r2SCAN run on Ge (Fd-3m), ordered alloy with Sb on 1 of 16 Ge sites, neutral Ge15Sb cell of symmetry R3m, in tension along [111], other stresses relaxed finished: shortest Ge-Ge distance (among the unstrained crystal's neighbours, at the highest stress) = 2.48 Å, longest Ge-Ge distance (among the unstrained crystal's neighbours, at the highest stress) = 2.96 Å, shortest Ge-Sb distance (among the unstrained crystal's neighbours, at the highest stress) = 2.67 Å, longest Ge-Sb distance (among the unstrained crystal's neighbours, at the highest stress) = 3.06 Å